Calculated properties

Task: estimate the rev-vdW-DF2 result for SiH2I2(ads) → SiHI2(ads) + H(ads) on CoSi2(111) (Si termination, Cl precoverage 9.0 nm⁻²) (slab area 1.12 × 10⁻¹⁴ cm² per cell) (remark: this method missed its lab check on clean surfaces' barriers; the surface itself rearranges; the layer rearranges into a higher form than its reference, and a lower one may exist; may include a further rebuilding of the surface; the clean surface's value is doubtful).
Answer: transition-state destabilization relative to the clean surface, both energies referenced to the gas (positive = less stable) 1.94 eV

Task: estimate the optB88-vdW//rev-vdW-DF2 result for HN(CH3)2 adsorbed on Al/Cu-terminated η2-CuAl(001) (axes b < c < a) (remark: the same calculation in rev-vdW-DF2 missed its lab check on binding energies).
Answer: harmonic ΔG_ads at 200 °C, 10 Pa -0.15 eV, harmonic ΔG_ads at 300 °C, 10 Pa 0.10 eV and harmonic ΔG_ads at 400 °C, 10 Pa 0.35 eV

Task: estimate the r2SCAN+rVV10 result for polar orthorhombic HfO2 (space group 29) with cation-site Ca at 6.25% and compensating O vacancies on 3.12% of the O sublattice (Hf30Ca2O62 SQS supercell, one configuration, matched to the polar phase's (001) plane at -2% biaxial strain, own lowest-energy orientation) (remark: not checked against measurements).
Answer: shortest pseudocubic lattice parameter 4.922 Å, intermediate pseudo-cubic cell parameter 5.136 Å and longest pseudocubic lattice constant 5.267 Å

Q: What does r2SCAN+rVV10 give for a surface Co atom (bonded to 2 H and 9 Co; 0.1 Å above the adsorbate-free surface's top heavy atom) beside the adsorbed product of the step H2 → H* + H* (H2 dissociates at a bond to H) on bare Co(0001) (coverage 1.19 per nm²) (remark: the product may have lower forms)?
A: The r(Co-H) is 1.75 Å, the min. Co-Co bond distance is 2.46 Å and the maximum Co–Co bond length is 2.48 Å.

Q: What does r2SCAN+rVV10 give for a bilayer of SnSSe (S-Sn-Se from the bottom) on HfSe2 with its upper layer shifted 7/12 of the cell's long diagonal from AbC CaB stacking (sites lettered from the bottom, anions in capitals, strained to a common lattice, AbC AbC is at 1/3) (remark: not checked against measurements)?
A: The stacking energy relative to AbC AbC is 21.71 meV per unit cell, the distance from the top atomic plane of the lower layer to the bottom atomic plane of the upper layer is 3.203 Å and the potential step ΔV (upper minus lower vacuum) is 236.2 mV.

Task: estimate the r2SCAN on HSE06 geometries result for substitutional gold adjacent to interstitial vanadium in Si (charge 0, spin 1, about C3v symmetry, nucleus: Si with 4 Si at 2.36 to 2.42 Å and 1 V at 2.74 Å, 2.74 Å from the atom with the most spin, mean of 3 alike) (remark: the isotropic part lacks core polarization).
Answer: ²⁹Si isotropic hyperfine coupling constant 2.51 MHz and anisotropic ²⁹Si hyperfine constant b (A∥ = a + 2b) -4.82 MHz

Task: estimate the HISS result for an O vacancy near the interface of Al2O3 on Ge(001) (6.0 Å into the amorphous Al2O3 from interface 1, the upper (001) face of Ge against Al2O3, at a site bonded to 3 Al, Fermi level at the VBM of Ge, against O2 molecules) (remark: one site in one model; includes a wider rearrangement of the stack; not checked against measurements).
Answer: formation energy (q = +1) 5.41 eV and formation energy (q = 0) 7.03 eV

Q: What does r2SCAN meta-GGA give for an O atom (bonded to 3 Ga; 2.72 Å from the defect) at an O vacancy holding one H (charge +1; as H on metal; the missing O was bonded to 2 Ga and 1 Zn; nearest metals Ga at 1.6 Å, Zn at 2.3 Å, Ga at 2.8 Å, Ga at 2.8 Å and Ga at 3.2 Å) in amorphous Ga-Zn oxide (Ga:Zn = 5:1) (remark: not checked against measurements; a learned potential made the glass; without the cell's charged background, about 0.2 eV higher per unit of positive charge; with the core hole its sign may differ)?
A: The initial-state oxygen 1s core-electron binding energy minus its mean value in the film without defects is -0.26 eV and the initial-state O 1s core-level shift (CLS) from the same atom's binding energy in the pristine structure is 0.05 eV.

Q: What does DFT (PBEsol) give for interstitial magnesium in α-quartz GeO2 (at the lowest point of the migration energy curve) (remark: a rival form or path lies close; not checked against measurements)?
A: The relaxation volume ΔV_rel of the +2 charge state, Fermi energy at the valence band edge is 5.5 Å^3 and the defect relaxation volume in charge state +2 at EF = E_CBM is 15.5 Å^3.

Task: estimate the HSE06 hybrid DFT result for a regular Si atom (as a self-trapping site) near the interface of SiO2 on the polar faces of 4H-SiC (a-SiO2/4H-SiC(000-1) C-face, interface 2, 5.3 Å into the a-SiO2, site bonded to 4 O) (remark: one site in one model).
Answer: total spin moment in charge state 0 0.00 μB

Q: What does HSE06 hybrid DFT give for substitutional selenium in C [Fd-3m] (total magnetization (μB): 0 for q = 0, 1 for q = -1, metastable minimum for q = 0)?
A: The ΔQ (0/-1) is 0.66 amu^½ Å and the max. atomic displacement, 0/-1 is 0.06 Å.

Task: estimate the r2SCAN ΔSCF on r2SCAN+rVV10 geometries result for a Si atom (bonded to N and 3 C) of intact adsorbed trimethyl(pyrrolidino)silane on hydroxylated anatase TiO2(001), with 4.7 terminal OH per nm² (coverage 0.78 per nm²) (remark: not checked against measurements; the real surface's full reconstruction is left out; at best metastable, as a reacted form is lower).
Answer: core-level Si 2p3/2 binding-energy shift (relative to Si bonded to N and 3 C in gaseous SiMe3(NC4H8)) 0.19 eV, initial-state part of the Si 2p3/2 shift (relative to Si bonded to N and 3 C in gaseous SiMe3(NC4H8)) 1.30 eV and final-state (screening) part of the Si 2p3/2 shift (relative to Si bonded to N and 3 C in gaseous SiMe3(NC4H8)) -1.11 eV

Q: What does r2SCAN ΔSCF on r2SCAN+rVV10 geometries give for a Ti atom (in Cl3Ti; bonded to 3 Cl, and to As of the surface) of the adsorbed product of the step TiCl4 → TiCl3* + Cl* on clean GaAs(110) surface (θ = 0.74 nm⁻²) (remark: not checked against measurements; the product may have lower forms; less sure for a transition metal in a compound)?
A: The Ti 2p3/2 CLS in the initial-state approximation, relative to Ti bonded to 4 Cl in an isolated TiCl4 molecule is -0.45 eV.

Task: estimate the rev-vdW-DF2//r2SCAN+rVV10 result for hexagonal La2O3(0001), originally bare, after O-to-Cl substitution of 0.8 O per nm² at 2 Cl per replaced O (periodic surface cell, 1.20 nm² in area).
Answer: shift of the vacuum level from the unmodified surface, relative to the potential deep in the slab 0.62 eV

Q: What does r2SCAN meta-GGA give for an O atom (bonded to 2 Ga and 2 Zn; to 2 Ga and 1 Zn without the defect; 3.98 Å from the defect) at an O vacancy holding two H (charge +2; as one H on metal and a hydroxyl; the missing O was bonded to 2 Ga and 1 Zn; nearest metals Ga at 1.8 Å, Ga at 1.9 Å, Zn at 2.6 Å, Zn at 3.2 Å and Ga at 3.4 Å) in amorphous mixed oxide of indium, gallium and zinc in the atomic proportions 1:3:6 (remark: not checked against measurements; a learned potential made the glass; without the cell's charged background, about 0.2 eV higher per unit of positive charge; with the core hole its sign may differ)?
A: The initial-state oxygen 1s core-electron binding energy minus its mean value in the film without defects is 0.85 eV and the initial-state O 1s core-level shift (CLS) from the same atom's binding energy in the pristine structure is 0.42 eV.

Task: estimate the PBEsol at r2SCAN's lattice result for B on Ge's site next to P on Ge's site in zinc-blende SiGe [F-43m] (an ordered alloy, charge 0, Cs symmetry).
Answer: mean B–Si distance over 4 neighbors of the defect B atom in a 64-site cell with one k-point 2.095 Å and mean P–Si distance over 4 neighbors of the defect P atom in a 64-site cell with one k-point 2.383 Å

Task: estimate the optB88-vdW//rev-vdW-DF2 result for the reaction Al(dmap)* → Al* + dmap* on Al-terminated θ-CuAl2(001) precovered with 2.7 dmap per nm² (1.83 nm² cell, dmap: 1-dimethylamino-2-propoxide) (remark: the same calculation in rev-vdW-DF2 missed its lab check on clean surfaces' barriers; the layer rearranges into a higher form than its reference, and a lower one may exist; the search may have missed a lower arrangement of the layer; only an estimate, as no saddle converged; it binds differently on the clean surface; the clean surface's cell may differ in width; the clean surface's value is doubtful).
Answer: transition-state destabilization relative to the clean surface, both energies referenced to the gas (positive = less stable) 1.64 eV

Task: estimate the PBEsol on HSE06 geometries result for substitutional cobalt in Ge (at the measured lattice, charge 0, spin 1/2, about C3v symmetry, nucleus: Ge with 4 Ge at 2.45 Å, 6.18 Å from the atom with the most spin, mean of 3 alike) (remark: another electronic state than HSE06's; may be spin-contaminated; the isotropic part lacks core polarization).
Answer: isotropic ⁷³Ge hyperfine constant -11.4 MHz and anisotropic ⁷³Ge hyperfine coupling constant b (A∥ = a + 2b) -0.36 MHz

Task: estimate the HSE06 on r2SCAN geometries result for a Ga atom (bonded to 5 O; to 4 O without the defect; 2.55 Å from the defect) at an O vacancy holding two H (charge 0; as two H on metals; the missing O was bonded to 1 In, 1 Ga and 1 Zn; nearest metals Ga at 1.7 Å, Zn at 2.1 Å, In at 2.2 Å, Zn at 3.4 Å and Ga at 3.5 Å) in amorphous mixed oxide of indium, gallium and zinc in the atomic proportions 2:1:2 (remark: such values missed their lab check; a learned potential made the glass).
Answer: C_Q(⁷¹Ga) 4.7 MHz

Q: What does TASK on r2SCAN geometries give for cubic SrTiO3 (Pm-3m) with H on 4.17% of the O sites (2.1×10²¹ cm⁻³) (periodic array of neutral dopants, at the undoped r2SCAN lattice, no spin-orbit coupling) (remark: the same calculation in HSE06 missed its lab check)?
A: The optical effective mass for the same electron doping modeled by a rigid Fermi-level shift in the undoped host is 0.803 mₑ and the unscreened Drude plasma frequency of the pure host with equivalent rigid-band electron doping is 1.90 eV.

Task: estimate the r2SCAN molecular dynamics result for one impact of a neutral 50 eV Ar atom on β-Si3N4(0001) surface with 6.0 NH2/nm² and 6.0 NH/nm² (incident along the normal, on a line that passes 1.55 Å from H 0.1 Å above the top and 0.40 Å from H 0.8 Å below the top, slab at 0 K, depths below the host's highest atom, negative above it) (remark: one trajectory, not a mean).
Answer: kinetic energy (KE) of the substrate atoms at a simulation time of 211.9 fs 12.16 eV and kinetic energy (KE) of the substrate atoms at a simulation time of 252.1 fs 13.69 eV

Task: estimate the rev-vdW-DF2 result for HCO on Ir(111) with 2.9 preadsorbed PF3 per nm² (slab area 1.03 × 10⁻¹⁴ cm² per cell) (remark: this method missed its lab check on clean surfaces).
Answer: formation energy (gas-phase references: CH4, H2O, H2) 1.15 eV and shift in adsorption energy vs. the clean surface (positive if weaker) 0.02 eV

Task: estimate the r2SCAN+rVV10 result for the band of the antisymmetric deformation of CH3 bonded to N (mixed with the antisymmetric deformation of CH3 bonded to C; scissor of CH2 bonded to C and N; 5 modes per cell) at the reacting site before the step O-H* + (O)2Hf(NEtMe)2* → (O)3Hf(NEtMe)* + HNEtMe (earlier: Hf(NEtMe)4 binds at O-H and loses NEtMe as HNEtMe, then the grafted group loses NEtMe as HNEtMe to another O-H) on amorphous SiO2 surface model (OH coverage = 4.1 nm⁻²) (computational cell 1.5 nm² in area) (remark: such values missed their lab check in r2SCAN+rVV10; one small patch, and a learned potential made the glass).
Answer: ω_harm (lowest mode of the band) 1460 cm⁻¹, harmonic wave number of the uppermost mode in the band 1501 cm⁻¹, band position in the harmonic approximation with the electric vector perpendicular to the surface 1472 cm⁻¹ and infrared absorption wavenumber (harmonic approx., in-plane field) 1487 cm⁻¹

Q: What does HSE06 hybrid DFT give for F interstitial in 5:1:6 (In:Ga:Zn) amorphous In-Ga-Zn oxide (average over sites) (remark: a learned potential made the glass; not checked against measurements; a lower hop is often missed; one hop doesn't show how mobile it is)?
A: The lowest energy barrier for one F jump between sites at charge state -1 is 0.92 eV.

Task: estimate the r2SCAN meta-GGA result for an H atom (of a hydroxyl; nearest O at 0.994 and 1.65 Å; its O has In at 2.18 Å (which has 6 O), In at 2.21 Å (6 O), In at 2.44 Å (6 O)) at interstitial H (charge +1; as a hydroxyl; nearest metals Zn at 2.2 Å, In at 2.4 Å, In at 2.6 Å, Ga at 2.6 Å and In at 2.9 Å) in amorphous mixed oxide of indium, gallium and zinc in the atomic proportions 3:1:1 (remark: such values missed their lab check, which had only other elements; a learned potential made the glass).
Answer: C_Q (e²qQ/h) of ²H 0.199 MHz and quadrupolar asymmetry parameter ηQ 0.13

Q: What does DD-PBE0 on HSE06 geometries give for a gold atom occupying a titanium lattice site in tetragonal TiSrO3 (charge -2, spin 1/2, about C1 symmetry, nucleus: Ti with 6 O at 1.84 to 2.09 Å, 3.92 Å from the atom with the most spin) (remark: this charge is never the stable one; some of the distortion may be the host's own)?
A: The N↑ − N↓ in the atom's Voronoi cell is 0.022 electrons.

Task: estimate the DD-PBE0 on HSE06 geometries result for a magnesium atom occupying a boron lattice site in zincblende BN (charge 0, spin 1/2, about C3v symmetry, nucleus: N with 4 B at 1.56 to 1.57 Å, 2.34 Å from the atom with the most spin, mean of 3 alike).
Answer: ¹⁴N isotropic hyperfine coupling constant 5.19 MHz, nitrogen-14 anisotropic hyperfine parameter (A∥ − a)/2 4.38 MHz, CQ(¹⁴N) 0.53 MHz and N↑ − N↓ in the atom's Voronoi cell 0.068 electrons

Task: estimate the r2SCAN on r2SCAN+rVV10 geometries result for a Si atom (in SiH; bonded to H, and to 3 Pt of the surface) of reacted SiH2I2 (split into SiH (on Pt), H (on Pt) and 2 × I (on Pt)) on adsorbate-free Pt (111) facet (θ = 0.94 nm⁻²) (remark: other products may be lower).
Answer: atoms-in-molecules (AIM) charge on Si in the ground state 2.11 e, Bader charge on Si in the core-hole state, including the charge of the hole 0.76 e and screening electrons gained by the adsorbate with the core hole (Bader count, which overstates charge transfer) 2.03

Task: estimate the HSE06 hybrid DFT result for a gold atom occupying a silicon lattice site in 3C-SiC (most stable geometry for each charge state) (remark: the spin is unsure; not checked against measurements).
Answer: lowest eigenvalue of the elastic dipole tensor in charge state -1, with the Fermi level at the VBM (positive for lattice expansion) 10.6 eV, median eigenvalue of Pij for q = -1 and EF = Ev (positive = lattice expansion) 10.6 eV and largest elastic dipole eigenvalue at charge -1, Fermi energy at the valence-band maximum (positive if the lattice expands) 18.7 eV

Task: estimate the PBEsol on r2SCAN geometries result for Zr substituting for Ru in amorphous Ru70Ta30 (average over sites) (remark: not checked against measurements; a learned potential made the glass).
Answer: energy of substitution with Zr and Ru chemical potentials taken from the bulk elements 0.11 eV

Task: estimate the r2SCAN+rVV10 result for a rhodium atom occupying an aluminum lattice site in ordered Ga0.5Al0.5Sb [P-4m2] (chemically ordered alloy) (remark: this charge state isn't settled).
Answer: Bader charge on Rh for defect charge state q = 0 -0.47 e, Bader charge on Rh for defect charge state q = -1 -0.50 e and Bader charge on Rh for defect charge state q = -2 -0.50 e

Task: estimate the optB86b-vdW on r2SCAN geometries result for Cd solute in Mo2C [Pbcn] (rich limits from the elemental reference phases or the onset of spontaneous vacancy formation, neglecting secondary compound phases) (remark: the same calculation in r2SCAN missed its lab check).
Answer: Mo-rich equilibrium activation enthalpy of diffusion via V_Mo, with its most stable site as the zero of energy 5.24 eV and activation energy for Mo-vacancy-mediated diffusion at equilibrium under C-rich conditions, referenced to the most stable site 4.96 eV